Computed values

compound; symmetry; case; method; remark; surface energy per unit area [J m⁻²]
SrLa2SnO6; P21/c; (001) surface, 9.0 Å film; N12; doubtful: it includes the strain energy of another functional's geometry; 0.81
Mg2GeSiO6(010) surface; No. 14; 5.0 Å film; HSE06 hybrid DFT; -; 1.19
NbAu4; I4/m; (110) surface, 9.0 Å film; HSE06 hybrid DFT; doubtful: it includes the strain energy of another functional's geometry; 1.17
TiRu5Si4; P4/mmm; (101) surface, 5.8 Å film; r²SCAN+D3(BJ)-ATM; doubtful: it includes the strain energy of another functional's geometry; 2.99